First-principles data

[PBEsol] fcc gold (1 1 1) surface, 11.8 Å film: mean distance to the nearest neighbour = 2.885 Å, distance between the film's outermost nuclei = 9.470 Å, shortest distance between two atoms = 2.884 Å
[LDA] MgSn2Br6 (P-31m, trigonal): elastic constant C13 = 33.25 GPa, elastic constant C33 = 50.18 GPa, elastic constant C44 = 20.87 GPa, Poisson's ratio (Hill average) = 0.362, longitudinal speed of sound in a polycrystal = 3.365 km/s, transverse speed of sound in a polycrystal = 1.566 km/s
[PBE+D3(BJ)] Ga5NP4 (R3m, rhombohedral), neutral point defect V_P (site 4 of 4), 30-atom cell: calculated gap between filled and empty levels = 0.000 eV
[PET-OMat-S (machine-learned potential)] zirconium nitride (10-10) surface (P6_3/mmc, hexagonal), 11.0 Å film: surface energy = 1.51 J/m2
[HSE06] ordered Al0.25In0.5Ga0.25P0.25As0.75 (Pm, monoclinic): calculated band gap = 1.38 eV
[PET-OMat-S (machine-learned potential)] inverse Heusler Mn2RuSi (1 1 0) surface (F-43m, cubic), 4.1 Å film: surface energy = 2.22 J/m2
[PBE] GaAl4N5 (C2/m), (100) surface, 12.6 Å film: surface energy = 3.84 J/m2
[PBE+D3(BJ)] ordered Hf0.5Ti0.5S0.5Se1.5 (Pm, monoclinic), nanosheet, 1 layer (remark: doubtful): density of states within about 0.2 eV of the Fermi level = 0.150 states/eV per atom
[PBE] fcc copper (1 1 0) surface, 10.1 Å film: work function = 4.46 eV; vs experimental value: work function = 4.48 eV (fcc, single crystal, (110) face, photoemission)
[rev-vdW-DF2] HfVTe4 (P2/m, monoclinic), nanosheet, 2 layers: work function = 5.10 eV
[HSE06@PBE] zinc blende ZnO: calculated widest gap near the Fermi level = 2.470 eV, calculated gap between filled and empty levels = 2.470 eV; vs experimental value: band gap = 3.27 eV (zinc blende)
[PBE] Mn3BiO8 (R-3m), C substituting for O (next to 3 Mn), 1 in 16 (remark: doubtful: the moment doesn't fit the electron count, so bands are partly filled on this k-mesh): net spin moment of the cell = 14.24 μB, largest spin moment on one atom = 2.662 μB